DFT results

NbCoSi in No. 216, on the lattice of MoCoSi by DFT (PBEsol) => mean nearest-neighbour distance 2.377 Å, mean distance d_avg of the 4 nearest atoms from the Nb site 2.377 Å
wurtzite cadmium selenide in No. 186, +2.4% uniaxial strain along [1-100], other dimensions held by OFR2 => average electron effective mass 0.08 m_0 [measured: unstrained CdSe (P63mc): electron mass 0.13 m_e (mean value)]
Sn4Se3Te, sheet, +2.25% biaxial strain in its plane by HSE12s => theoretical smallest direct gap 1.595 eV, harmonic average of the effective mass of holes over crystal directions 0.268 m_0
ZrSn2S6 in No. 163 by r²SCAN+rVV10 (remark: doubtful: it includes the strain energy of another functional's geometry) => E_f -0.94 eV atom⁻¹